Task: estimate the transition-state theory on r2SCAN+rVV10 result for a single Cu adatom on one layer of pseudomorphic W on Ru(0001) (remark: not checked against measurements; the added element's arrangement is assumed).
Answer: rate constant k_hop(25 °C) per path, easiest direction 6.1e+10 s⁻¹

Q: What does scalar-relativistic r2SCAN give for the Mo + Sn system (two neutral atoms in free space) (lowest of the calculated electronic states)?
A: The HOMO level at 2.4 Å separation is -4.40 eV.

Task: estimate the detailed balance with unit sticking on optB88-vdW//rev-vdW-DF2 result for SiCl4 on Si-terminated CoSi2(111) (remark: the same calculation in rev-vdW-DF2 missed its lab check on binding energies).
Answer: log10 k_des(200 °C) in s⁻¹ 10.8, log10 k_des(300 °C) in s⁻¹ 11.6 and log10 k_des(400 °C) in s⁻¹ 12.1

Q: What does rev-vdW-DF2 give for CH3C(CH)CH3 adsorbed on Mo(110)?
A: The total net Bader charge summed over the adsorbate atoms is -0.86 e, the work function shift on adsorption at 1 adsorbate per 1.12 nm² is -0.47 eV and the highest harmonic vibrational frequency of the adsorbate is 3002 cm^-1.

Q: What does DFT (r2SCAN) give for Co segregated to the coincidence interface between Mo(001) and TiN(001) (substituting for Mo 1.8 Å from the interface plane, one solute atom per 0.79 nm², matched at 8:9 surface cells, rotated by 45°, TiN strained by -0.7% and -0.7%) (remark: not checked against measurements; an idealized interface, with no sites tried inside the TiN)?
A: The segregation energy ΔE_seg from a bulk Mo substitutional site (negative if bound) is -2.14 eV.

Q: What does r2SCAN on HSE06 geometries give for Fe on Hf's site in HfZrO4 [Pc] (polar orthorhombic phase, Hf and Zr in alternate (001) planes, charge +2, spin 2, about C1 symmetry, nucleus: O with 1 Fe at 1.79 Å, 1 Zr at 2.53 Å and 1 Hf at 2.78 Å, 1.79 Å from the atom with the most spin) (remark: a lower, rearranged state exists; the ground state is unsure)?
A: The integrated spin magnetization in the atom's Voronoi volume is 0.762 electrons.

Task: estimate the transition-state theory on r2SCAN+rVV10 result for the reaction O-H* + Hf(NEtMe)4 → O-Hf(NEtMe)3* + HNEtMe (Hf(NEtMe)4 = tetrakis(ethylmethylamido)hafnium) at a full inhibitor layer of (dimethylamino)trimethylsilane (bound by SiMe3(NMe2) + H* → SiC3H9* + C2H7N; 2.8 per nm²) on amorphous SiO2 with 4.1 OH per 100 Å² of surface (1.45 nm² surface unit cell, gas-phase pressure of 10 Pa) (remark: not checked against measurements; an unconfirmed saddle; one patch of a glass that a learned potential made; the slab has a lower form; with estimated vibrations).
Answer: Ea(from adsorbed state, 250 °C) in the Arrhenius rate law 1.83 eV, log10 of the pre-exponential factor for the reaction from the adsorbed state in s⁻¹ at 250 °C 8.7, decadic logarithm of the rate coefficient in s⁻¹ for reaction out of the adsorbed state at 250 °C -8.9, base-10 logarithm of the reverse rate coefficient in s⁻¹ at 250 °C 7.3 and decadic logarithm of the reaction probability per incident molecule at 250 °C -23.3

Task: estimate the PW6B95-D3(BJ)//ωB97X-D3(BJ) result for the gas-phase abstraction reaction of H atoms with SiH2I2 to give SiH2I and HI (remark: the same calculation in ωB97M-V missed its lab check on activation energies).
Answer: doublet TS enthalpy relative to isolated reactants (T = 298 K) 6.8 kJ/mol

Task: estimate the rev-vdW-DF2 result for SiH3SiH2 on Rh(111) with 6.0 preadsorbed Cl atoms per nm² (lateral cell area: 1.01 nm²) (remark: a bond is so stretched that an adsorbate may be little more than its pieces; an adsorbed state may be short-lived).
Answer: total net Bader charge summed over the adsorbate atoms 1.77 e, adsorbate-induced work function change 0.11 eV and highest harmonic vibrational frequency of the adsorbate 2173 cm^-1

Task: estimate the scalar-relativistic LDA result for the Rb + Pd system (two neutral atoms in free space) (collision treated classically, repulsive wall only, lowest state found, as a function of relative translational energy) (remark: not checked against measurements).
Answer: elastic momentum-transfer cross section Qm at 100 eV 4.60 Å², elastic momentum-transfer cross section Qm at 300 eV 3.01 Å², elastic momentum-transfer cross section Qm at 1000 eV 1.71 Å² and elastic momentum-transfer cross section Qm at 3000 eV 0.895 Å²

Task: estimate the PBEsol on r2SCAN geometries result for sp²-bonded amorphous BN with a single Cu interstitial (charge q = +1, EF − E_VBM = Eg/2, mean of the per-cell minimum-energy sites) (remark: not checked against measurements; the glass is a bond-switching model; the guest binds to a flaw of the glass in some cells; the glass settled further in some cells).
Answer: solution energy referenced to bulk Cu 0.63 eV and E_sol (ref. free Cu atom) -3.44 eV

Task: estimate the a collision-limit estimate on r2SCAN-D4//PBE0-D3(BJ) result for the gas-phase reaction PEtCl2 → PCl2 + Et (remark: not checked against measurements).
Answer: upper-limit estimate of log10(k∞ / s⁻¹) at T = 200 °C -8.3, upper-limit estimate of log10(k∞ / s⁻¹) at T = 300 °C -3.4 and upper-limit estimate of log10(k∞ / s⁻¹) at T = 400 °C 0.0

Task: estimate the hybrid DFT (HSE06) result for a vacancy of O in bixbyite In2O3 [Ia-3] (net spin 0 μB at charge +2 and 1 μB at charge +1) (remark: from an extrapolated curve; such barriers missed their lab check, and real ones can be far lower).
Answer: classical barrier to electron trapping by the defect in charge state +2, from configuration-coordinate curves 0.07 eV and Marcus barrier height for electron trapping at the defect with charge +2 0.08 eV

Q: What does r2SCAN-D4/SMD//B3LYP-D4 give for the aqueous cleavage of the Si-O bond of Si(OH)-O at a corner of the cage Si4O6, whose other corners bear H (a cluster model of SiO2) by OH⁻ (extra explicit waters: 3, etchant: 1 M, mechanism: associative) (remark: this method missed its lab check)?
A: The free energy of activation ΔG_act (25 °C, max. rise from reactants or any prior minimum) is 60.2 kJ/mol and the log10 of the Eyring rate constant per bond (s⁻¹) at 25 °C and 1 M etchant is 2.3.

Q: What does DFT (PBEsol) give for Zn and Si co-doped wurtzite Al0.75Sc0.25N (4.17% and 4.17% of cation sites, respectively) (zero stress, one Al32Sc12Si2Zn2N48 special quasirandom structure (SQS))?
A: The basal-plane static dielectric constant at fixed strain is 9.81 and the ε∥(0) for E ∥ c at fixed strain is 13.07.

Task: estimate the HSE06 (relaxed in HSE06) result for the F_O defect in a-In-Ga-Zn-O with a cation ratio of In:Ga:Zn = 2:1:1 (O site originally coordinated by Zn (1.97 Å) and three In (2.16, 2.18 and 2.26 Å)) (remark: a learned potential made the glass; not checked against measurements; one site in one model).
Answer: (+1/-1) level's depth below the conduction band minimum -0.70 eV

Task: estimate the RPBE on r2SCAN geometries result for the extrinsic-type stacking fault on the (111) plane of Cu [Fm-3m] (remark: not checked against measurements).
Answer: planar fault energy 42.0 mJ/m²

Q: What does RPBE//rev-vdW-DF2 give for Ni(iPr-dad)2 adsorbed on Ni/Si-terminated NiSi(111) precovered with 13.0 Si per nm² (1.54 nm² cell, iPr-dad: 1,4-diisopropyl-1,4-diazabutadiene) (remark: the same calculation in rev-vdW-DF2 missed its lab check on clean surfaces; the search may have missed a lower arrangement of the layer)?
A: The E_ads (negative if bound) is 0.58 eV.

Q: What does DFT (r2SCAN) give for an O atom (bonded to 4 In; 3.71 Å from the defect) at interstitial H (charge +1; as a hydroxyl; nearest metals In at 2.6 Å, Zn at 2.7 Å, In at 2.8 Å, Ga at 3.0 Å and In at 3.1 Å) in amorphous InGaZnO4 of low density (5.53 g/cm³) (remark: not checked against measurements; a learned potential made the glass; without the cell's charged background, about 0.2 eV higher per unit of positive charge; with the core hole its sign may differ)?
A: The initial-state O 1s core-level binding energy shift relative to the O average in the defect-free film is -0.11 eV and the O 1s binding energy shift in the initial-state approximation, relative to the same atom without the defect is 0.11 eV.

Task: estimate the B3LYP-D4/C-PCM with no outer waters result for the aqueous species Au(S2O3)(H2O)⁻ (linear, singlet, ligand bound by 1 S; ligand, in any protonation state: thiosulfate).
Answer: r(O–H) for the most positive H 0.973 Å, zero-point vibrational energy 103.4 kJ/mol and coordination number of the Au center 2

Q: What does ωB97M-V//ωB97X-D3(BJ) give for gaseous InCl2(OCH2CF3) (name: dichloro(2,2,2-trifluoroethoxo)indium)?
A: The O 2p contribution to the orbital from which the electron is removed in vertical ionisation is 76 %, the H 1s contribution to the orbital from which the electron is removed in vertical ionisation is 8 %, the C 2p contribution to the orbital from which the electron is removed in vertical ionisation is 5 %, the Cl 3p contribution to the orbital from which the electron is removed in vertical ionisation is 4 % and the root-mean-square (RMS) radius of the orbital from which the electron is removed in vertical ionization is 1.4 Å.

Task: estimate the r2SCAN on HSE06 geometries result for an O interstitial in polar orthorhombic HfO2 [Pca2_1] (charge +1, spin 1/2, about C1 symmetry, nucleus: O with 1 O at 1.32 Å and 2 Hf at 2.14 to 2.19 Å, part of the defect and with the most spin) (remark: this charge is never the stable one; the electron may be partly the host's own; the sign means little, as η is near 1).
Answer: eQV_zz/h at the ¹⁷O nucleus -13.3 MHz

Task: estimate the scalar-relativistic r2SCAN result for the Mg + Se system (two neutral atoms in free space) (different orbitals for different spins, lowest state found).
Answer: ⟨S²⟩ at 0.5 Å 0.00, ⟨S²⟩ at 0.6 Å 0.00, ⟨S²⟩ at 0.7 Å 0.00, ⟨S²⟩ at 0.8 Å 0.00, ⟨S²⟩ at 0.9 Å 0.00 and ⟨S²⟩ at 1 Å 0.00

Task: estimate the r2SCAN+rVV10 result for a cluster of 5 Ag atoms on the clean β-Si3N4(0001) surface (lowest-energy structure found, unreacted with the surface) (remark: this method missed its lab check; the surface is metastable, as it has a lower form; the flat form isn't level).
Answer: Eb/n relative to isolated adatoms (positive = attractive) 0.21 eV, dissociation energy for loss of one atom as an isolated adatom 0.36 eV, energy per metal atom referenced to the bulk phase of the metal 0.45 eV, per-atom atomisation energy of the adsorbed cluster into gas-phase atoms, leaving the clean slab 2.72 eV and ΔE of fission into supported clusters of size 3 and 2 0.48 eV